DFT results

α-cristobalite SiO₂(101) with a single-silanol density of 4.9 nm⁻², band of the bend of OH bonded to Si (mixed with the Si-O stretch of OH bonded to Si; one mode per cell) at the reacting site before the step La-O-H* + Hf(NMe2)4 → La-O-Hf(NMe2)3* + HNMe2 (earlier: LaCp3 binds at O-H and loses Cp as CpH, then H2O replaces the grafted group's Cp with OH, releasing CpH (twice)), in-plane cell area of 1.6 nm²
functional: r2SCAN+rVV10
remark: such values missed their lab check in r2SCAN+rVV10; other bonds also changed, which the equation doesn't show
harmonic frequency: 870 cm^-1